clean Y2O3(111) slab with the bixbyite structure, reaction Y(CF3COO)2* + CF3COOH(g) → Y(CF3COO)3* + H* (on O) at a top Y atom (originally bonded to 5 O), cell area 1.94 nm²
functional: r2SCAN+rVV10
remark: not checked against measurements; a state may be metastable
reaction energy of the ligand's uptake: -2.47 eV

fivefold site of GaF3(01-12), reaction Ga* + F* + NH3(g) → Ga(NH2)* + HF(g) at a top Ga atom (originally bonded to 5 F), cell area 2.01 nm²
functional: ωB97M-V//r2SCAN+rVV10
remark: not checked against measurements
reaction energy of the ligand's uptake: -0.42 eV

fivefold site of ScF3(100), reaction Sc(CH3COO)* + F* + CH3COOH(g) → Sc(CH3COO)2* + HF(g) at a top Sc atom (originally bonded to 5 F), cell area 1.62 nm²
functional: RPBE//r2SCAN+rVV10
remark: not checked against measurements; a state may be metastable; includes a rearrangement of the surface
reaction energy of the ligand's uptake: 0.68 eV

alpha-AlF3 (01-12), 6-fold coordinated site, reaction Al(NH3)* + NH3(g) → Al(NH3)2* at a top Al atom (originally bonded to 6 F), cell area 1.92 nm²
functional: RPBE//r2SCAN+rVV10
remark: not checked against measurements; a state may be metastable
reaction energy of the ligand's uptake: -0.09 eV

(001) SnF4 surface, reaction SnBr3* + F* + HBr(g) → SnBr4* + HF(g) at a top Sn atom (originally bonded to 6 F), cell area 1.65 nm²
functional: RPBE//r2SCAN+rVV10
remark: not checked against measurements; a state may be metastable
reaction energy of the ligand's uptake: -0.46 eV

anatase TiO2(101) fluorinated to 10.3 F per nm², reaction Ti* + NH3(g) → Ti(NH3)* at a top Ti atom (originally bonded to 4 O and 2 F), cell area 1.16 nm²
functional: ωB97M-V//r2SCAN+rVV10
remark: not checked against measurements
reaction energy of the ligand's uptake: -0.70 eV

β-phase ZrF4(100) with a single added ZrF4 unit, reaction Zr(OiPr)3* + F* + iPrOH(g) → Zr(OiPr)4* + HF(g) at the added Zr atom (originally bonded to 6 F), cell area 1.54 nm²
functional: HSE06-D3(BJ)//r2SCAN+rVV10
remark: not checked against measurements; a state may be metastable
reaction energy of the ligand's uptake: -0.09 eV

ZrO2(-111) (monoclinic, fluorinated surface, 18.0 F/nm²), reaction Zr* + F* + SiCl4(g) → ZrCl* + SiFCl3(g) at a top Zr atom (originally bonded to 6 F; already out on the surface, 6.4 Å from its lattice site), after surface restructuring, in a cell of 1.33 nm²
functional: rev-vdW-DF2//r2SCAN+rVV10
remark: not checked against measurements; the surface has many rebuilt forms, and lower ones may exist; the surface is metastable, as it has a lower form
reaction energy of the ligand's uptake: -0.22 eV

(10-14) MnCl2 surface, reaction Mn* + Cl* + C2H6(g) → Mn(C2H5)* + HCl(g) at a top Mn atom (originally bonded to 5 Cl), cell area 1.58 nm²
functional: rev-vdW-DF2//r2SCAN+rVV10
remark: not checked against measurements
reaction energy of the ligand's uptake: 2.58 eV

β-PbF2(111), reaction PbH* + F* + H2(g) → PbH2* + HF(g) at a top Pb atom (originally bonded to 7 F), 1.35 nm² cell
functional: r2SCAN+rVV10
remark: not checked against measurements; a state may be metastable; may include a rearrangement of the surface
reaction energy of the ligand's uptake: 1.57 eV

(10-14) CoCl2 surface, reaction Co(dmae)* + Cl* + Hdmae(g) → Co(dmae)2* + HCl(g) (dmae = 2-dimethylaminoethoxide) at a top Co atom (originally bonded to 5 Cl), cell area 1.49 nm²
functional: rev-vdW-DF2//r2SCAN+rVV10
remark: not checked against measurements
reaction energy of the ligand's uptake: -0.24 eV

chlorine-terminated m-HfO2(-111) with a Cl surface density of 9.2 nm⁻², reaction Hf(OH)2* + Cl* + H2O(g) → Hf(OH)3* + HCl(g) at a top Hf atom (originally bonded to 4 O and 3 Cl), cell area 1.31 nm²
functional: ωB97M-V//r2SCAN+rVV10
remark: not checked against measurements; a state may be metastable; includes the strain of a crowded layer; may include a rearrangement of the surface
reaction energy of the ligand's uptake: -0.10 eV

(100) HfF4 with one additional HfF4 unit, reaction Hf(NMe2)* + F* + Ga(NMe2)3(g) → Hf(NMe2)2* + GaF(NMe2)2(g) at the added Hf atom (originally bonded to 6 F), cell area 1.52 nm²
functional: RPBE//r2SCAN+rVV10
remark: not checked against measurements
reaction energy of the ligand's uptake: 0.63 eV

non-crystalline HfOF2, reaction Hf(acac)* + F* + Hacac(g) → Hf(acac)2* + HF(g) at a top Hf atom (originally bonded to 6 F), cell area 1.39 nm²
functional: rev-vdW-DF2//r2SCAN+rVV10
remark: not checked against measurements; a state may be metastable; one site of one small amorphous model
reaction energy of the ligand's uptake: -0.14 eV